We ran r2SCAN+rVV10//rev-vdW-DF2 on N2H4(a) → NH2NH(a) + H(a) on Ru(10-15) precovered with 1.2 2,4-dimethylpentadienyl/nm² (1.69 nm² cell, dmpd: 2,4-dimethylpentadienyl) (remark: the same calculation in rev-vdW-DF2 missed its lab check on clean surfaces' barriers) and found that its intrinsic activation energy of the surface step, from the adsorbed reactant is 0.61 eV and its reverse activation barrier from the separately adsorbed products is 1.39 eV.

When the reaction Rh(MeCp)(chd)* → Rh(cyclo[CH2CHCHCHCHCH])(MeCp)* + H* on Rh(100) (chd: 1,3-cyclohexadiene) is calculated with rev-vdW-DF2 (remark: this method missed its lab check; an adsorbed state has a lower form, perhaps behind a barrier; a lower path, on which other bonds change too, may exist), the intrinsic activation energy of the surface step, from the adsorbed reactant is 0.85 eV.

We ran optB88-vdW//rev-vdW-DF2 on the reaction Ir(hfac)(CO)2* → Ir(hfac)(CO)* + CO* on Ir(111) precovered with 1.2 hfac per nm² (1.61 nm² cell, hfac: hexafluoroacetylacetonate) (remark: the same calculation in rev-vdW-DF2 missed its lab check on clean surfaces' barriers) and found that its intrinsic activation energy of the surface step, from the adsorbed reactant is 0.40 eV, its E_TS relative to the gas-phase reactant is -2.65 eV and its ΔE_a,app (covered − clean), with gas-phase reference states is -0.10 eV.